First-principles data

Calculations on an O atom (bonded to 3 In and 1 Ga at 2.04 to 2.38 Å) in amorphous InGaZnO4 (a-InGaZnO4) (quenched sample no. 5, free of defects) with r2SCAN with semicore states (remark: such values missed their lab check; a learned potential made the glass) yield a ¹⁷O quadrupolar coupling constant C_Q of -1.17 MHz.